We ran r²SCAN+rVV10 on luzonite Ga0.75Al0.25As and found that its mass density is 4.93 g/cm3, its E_compound − E_competing phases is 4 meV/atom and its E_coh is 3.61 eV per atom.